First-principles data

## Y6SnBi2Te3 in C2/m
r²SCAN+rVV10 results
resistivity–mean free path product along the worst axis: 27.2 ×10⁻¹⁶ Ω m²

## CaSe2 in I4/mcm
DFT-r2SCAN results
energy separation between the two highest valence bands: 1.28 eV

## Mg3Rh2Si3 in Pnma
DFT-r2SCAN results
resistivity–mean free path product along the worst axis: 26.6 ×10⁻¹⁶ Ω m²

## C6H6BBrO2 in P-1
r²SCAN+rVV10 results
G-modulus: 6.3 GPa
Young's modulus E: 16.3 GPa
Poisson's ratio σ: 0.30
calculated density: 1.91 g/cm³
incompressibility K: 11.4 GPa
A^U: 4.0